First-principles data

1. rhombohedral Ba3Sb2S4Te2 [R-3m]: rVV10 hole mass (harmonic mean over directions) 2.439 m_e, shear modulus (Hill average) 21.13 GPa, Young's modulus (Hill average) 53.93 GPa, elastic constant C11 72.96 GPa, elastic constant C12 23.79 GPa
2. zinc-blende MgSe [F-43m], +1.2% biaxial strain in the (111) plane: DFT-r2SCAN volume 26.7 Å³/atom
3. cubic Hf2MoPt [Fm-3m]: SCAN energy of formation -0.81 eV/atom
4. Al4BNP4 [R3m]: DFT-PBEsol theoretical smallest direct gap 0.416 eV
5. monoclinic ordered InSe0.75S0.25 [Cm]: rVV10 bulk modulus 29 GPa
6. rhombohedral SrBi2SnO6 [R3], at 4 GPa: DFT-HSE06 theoretical band gap 4.08 eV
7. HfMo5Ge2 [P-4m2]: MACE-MPA-0 (machine-learned potential) bulk modulus 251 GPa
8. triclinic Sb2AsP9 [P1]: mTASK density of states within about 0.4 eV of the Fermi level 0.134 states/eV per atom
9. Nb2Mo3 [R-3m], at 2 GPa: DFT-HSE06 density of states within about 0.2 eV of the Fermi level 0.433 states/eV per atom
10. rhombohedral Zn5S3SeTe [R3m]: DFT-r2SCAN volume 21.9 Å³/atom
11. tetragonal ordered Ga0.5Al0.5P [P-4m2], +0.5% biaxial strain in the (001) plane: DFT-PBEsol volume 20.4 Å³/atom
12. Zn5AgSi [P4/mmm]: optB88-vdW density of states within about 0.2 eV of the Fermi level 0.243 states/eV per atom